DFT results

Crystal, Space group, Theory, Remark, Bulk modulus B0 [GPa]
orthorhombic Ge3Ti2Zn, #38, DFT (PBEsol), -, 122
tetragonal CaCoGe2Ru, #119, MACE-MPA-0 (machine-learned potential), -, 93
orthorhombic B4Ba2CoIr2Rh, #21, DFT (PBEsol), doubtful: it relaxed to a cell whose proportions differ from the given one's by over 8%, 106
monoclinic Ga3RhY2, #8, PET-OMAD-S (machine-learned potential), -, 89
triclinic ordered In0.75Ga0.25TeI, #1, r2SCAN+D3(BJ), -, 14
Sr2ScTaO6, P4/mmm, SevenNet-0 (machine-learned potential), -, 150
orthorhombic CuPdRhTi, #47, PET-OMAD-S (machine-learned potential), -, 191
rhombohedral In7P5Sb2, #160, PET-OMat-S (machine-learned potential), -, 49
rhombohedral ordered Al0.4In0.6P0.8Sb0.2, #160, SevenNet-l3i5 (machine-learned potential), -, 58
orthorhombic BeHgS2, #26, PET-MAD-S 1.6 (machine-learned potential), -, 74
cubic H6Rb2Sn, #225, DFT (PBEsol), -, 15
monoclinic O8PbSiSn2, #12, DFT (PBEsol), -, 186